DFT results

| Crystal | Case | Theory | Remark | Magnetic moment of the Mn solute [Bohr magnetons] |
|---|---|---|---|---|
| Mn substituting for Al at the (211) twin boundary in θ-CuAl2 | 2.71 solute atoms/nm² | PBEsol | may include another fault beside the boundary | 3.14 |
| Mn substituting for Al at the Σ3 (112)[1-10] symmetric tilt grain boundary in CsCl-type RuAl | 1.15 solute atoms per nm² | PBEsol | the functionals differ on the solute's moment | 1.84 |
| Mn substituting for Ni at the Σ3 (111)[1-10] symmetric tilt grain boundary in CsCl-type NiAl | 7.04 solute atoms per nm² | PBEsol | - | 2.58 |
| Mn at the (10-12)[1-210] symmetric tilt boundary in hexagonal close-packed Ru | dopant on Ru site, 1.46 dopant atoms/nm² | PBEsol | the functionals differ on the solute's moment | 1.12 |
| manganese on the Sc sublattice at the Σ5 (210)[001] symmetric tilt grain boundary in L1₂-ordered Al₃Sc | 0.89 solute atoms/nm² | LDA | - | 2.58 |
| Mn at the Σ5 (310)[001] symmetric tilt grain boundary in fcc Rh | dopant on Rh site, 1.09 dopant atoms/nm² | PBEsol | - | 3.69 |
| fcc Cu Σ3(111)[1-10] symmetric tilt GB (coherent twin) with Mn solute | dopant on Cu site, 6.02 dopant atoms/nm² | PBEsol | the solute's site lies off the boundary plane | 3.31 |
| Mn segregated to the Σ3 (112)[1-10] coherent twin STGB in body-centred cubic Mo | dopant on Mo site, 1.37 dopant atoms/nm² | LDA | the functionals differ on the solute's moment | 1.93 |